According to DFT-LDA, the Ag-Al compound AgAl5 in Pmmn (at 1.5 GPa) has a density of states within about 0.4 eV of the Fermi level of 0.393 states/eV per atom.